crystal; symmetry; case; theory; remark; surface energy [J/m²]
TlSr2CaCu2O7; P4/mmm, #123; (1 1 1) facet; r2SCAN; -; 1.11
Ti4N; Cmmm, #65; (2 0 1) facet; r2SCAN; -; 2.09
CaYNi; Cmcm; (010) surface, no spin; r2SCAN; -; 0.45
SrNb4O6; P4/mmm, #123; (1 0 0) facet; r2SCAN; -; 1.40
KUO3; Pm-3m, #221; (3 1 0) facet; r2SCAN; -; 1.04
P2O3F4; Cmcm, #63; (1 0 0) facet; r2SCAN+rVV10; -; 0.11
SrCa(CO3)2; Pmc21, #26; (1 0 2) facet; r2SCAN; may be polar; 0.69
Ti2Sn; P63/mmc, #194; (0001) facet; r2SCAN; -; 1.63
gunningite (ZnSO4·H2O); -; (1 1 -1) facet; r2SCAN+rVV10; -; 0.69
2H delafossite AgAlO2; -; (20-21) facet; r2SCAN+rVV10; may be polar; 1.51
Ho3ScO6; R-3, #148; (21-31) facet; r2SCAN; -; 1.44
Cu2Ga2Se3S; C2, #5; (1 1 0) facet; r2SCAN; -; 0.46